With DFT (PBE), we obtain for InAl3As4 [R3m, No. 160] (-1.6% (0001) biaxial strain) a unit-cell edge length a of 4.064 Å, a lattice parameter c of 40.88 Å, a ρ_calc of 4.221 g/cm3, a mean distance to the closest neighbouring atom of 2.491 Å, a min. In–1NN distance of 2.582 Å and a first-shell In bond distance (max.) of 2.662 Å.

Calculations on Cr3Mn3Ni16Si7 [P1, No. 1] with DFT (PBE) yield a unit-cell edge length a of 7.828 Å, a unit-cell edge length b of 7.829 Å and a lattice parameter c of 7.830 Å.

Calculations on Co3Pt2Pd [P4/mmm, No. 123] (uniaxial strain ∥ [110]: -0.8%) with DFT (PBEsol) yield a unit-cell edge length a of 2.644 Å, a lattice parameter c of 11.00 Å, a ρ_calc of 14.54 g/cm3, a mean distance to the closest neighbouring atom of 2.608 Å, a min. Co–1NN distance of 2.606 Å and a first-shell Co bond distance (max.) of 2.644 Å.

Calculations on Pd2Au3Cu2Si3 [P2/m, No. 10] (uniaxial strain ∥ [010]: +1.6%) with DFT (PBEsol) yield a unit-cell edge length a of 5.752 Å, a unit-cell edge length b of 2.882 Å, a lattice parameter c of 9.468 Å, a ρ_calc of 11.10 g/cm3, a mean distance to the closest neighbouring atom of 2.454 Å and a min. Cu–1NN distance of 2.360 Å.

With DFT (PBE), we obtain for RbInZr2O6 [I-42m] (at 6 GPa) a unit-cell edge length a of 5.654 Å, a lattice parameter c of 8.277 Å, a ρ_calc of 6.010 g/cm3, a mean distance to the closest neighbouring atom of 2.178 Å, a min. Rb–1NN distance of 2.819 Å and a first-shell Rb bond distance (max.) of 3.102 Å.

With DFT (PBE), we obtain for PdNi [R-3m, No. 166] (uniaxial strain ∥ [11-20]: -1%) a unit-cell edge length a of 2.699 Å, a lattice parameter c of 12.73 Å, a ρ_calc of 10.31 g/cm3, a mean distance to the closest neighbouring atom of 2.630 Å, a min. Pd–1NN distance of 2.630 Å and a first-shell Pd bond distance (max.) of 2.699 Å.

Calculations on Ba4Zr3SnO12 [P4/mmm, No. 123] (+1% (001) biaxial strain) with DFT (PBEsol) yield a unit-cell edge length a of 4.215 Å, a lattice parameter c of 16.53 Å, a ρ_calc of 6.412 g/cm3, a mean distance to the closest neighbouring atom of 2.253 Å, a min. Ba–1NN distance of 2.920 Å and a first-shell Ba bond distance (max.) of 2.980 Å.

Calculations on Sn2Cd2Se3Te [Pmmm] (+1.5% biaxial strain in the (001) plane) with DFT (PBE) yield a unit-cell edge length a of 4.312 Å, a unit-cell edge length b of 6.024 Å, a lattice parameter c of 8.437 Å, a ρ_calc of 6.265 g/cm3, a mean distance to the closest neighbouring atom of 2.964 Å and a min. Sn–1NN distance of 2.931 Å.

Calculations on LaPt2Si [R-3m, No. 166] (uniaxial strain ∥ [11-20]: +1%) with DFT (PBEsol) yield a unit-cell edge length a of 4.193 Å, a lattice parameter c of 15.61 Å, a ρ_calc of 11.60 g/cm3, a mean distance to the closest neighbouring atom of 2.647 Å, a min. La–1NN distance of 3.103 Å and a first-shell La bond distance (max.) of 3.563 Å.

With DFT (PBE), we obtain for InGaAs2 [P3m1, No. 156] a unit-cell edge length a of 4.212 Å, a lattice parameter c of 6.954 Å, a ρ_calc of 5.198 g/cm3 and a mean distance to the closest neighbouring atom of 2.544 Å.

Calculations on Cd2TiSnO6 [R3, No. 146] (+1% (0001) biaxial strain) with r2SCAN meta-GGA yield a unit-cell edge length a of 5.442 Å, a lattice parameter c of 14.80 Å, a ρ_calc of 6.395 g/cm3, a mean distance to the closest neighbouring atom of 2.037 Å, a min. Sn–1NN distance of 2.043 Å and a first-shell Sn bond distance (max.) of 2.133 Å.

With DFT (PBE), we obtain for La2Au2GeSn [P3m1] a unit-cell edge length a of 4.681 Å, a lattice parameter c of 8.016 Å, a ρ_calc of 9.421 g/cm3 and a mean distance to the closest neighbouring atom of 2.898 Å.